Calculated properties

## clean Rh(111) surface, surface Rh atom (bonded to 9 Rh, and to 2 C of the adsorbate; 0.2 Å above the adsorbate-free surface's top heavy atom; one of 2 alike) beside intact adsorbed CoCp2, adsorbed at an areal density of 1.01/nm²
RPBE ΔSCF on r²SCAN+rVV10 geometries results
remark: its lab check passed, but had no case like this; partly dissociated, with a bond stretched by over 18%; includes a rearrangement of the slab
core-level Rh 3d5/2 binding energy (from the Fermi level, calibrated to one measured line): 307.18 eV
core-level Rh 3d5/2 binding-energy shift (relative to the substrate's own line): -0.04 eV